1. reaction AlCpI2* → AlCpI* + I* on Al-terminated D023-ZrAl3(110): rev-vdW-DF2 Al-I bond length in the transition state (breaking bond) 3.37 Å, ν‡ (magnitude of the imaginary frequency, fixed slab) 21 1/cm, transition-state net Bader charge of the adsorbate -1.26 e, ZPE difference between transition state and initial state 0.00 eV